[rVV10] O11Pb2Se2V2 (P-1): theoretical least direct gap = 2.38 eV